Simulation summary

[TASK on r2SCAN+rVV10 geometries] shorted capacitor of tetragonal (P4mm) BaTiO3 (001) on SrO-ended SrRuO3(001) and under TiN(001), 17 cation planes thick, ending in TiO2, cubic perovskite SrRuO3 and rock-salt TiN strained to fit the film, abrupt single-domain model, polarized away from the top interface, reached by spontaneous reversal from the opposite polarity (remark: not checked against measurements; the top electrode is strained by up to 6.1%; sensitive to spin; carriers spilled into the film in r2SCAN+rVV10, so barriers and fields reflect a pinned band edge, not the interface): out-of-plane internal field E_int in the film (positive if parallel to the polarization) = 0.4 MV/cm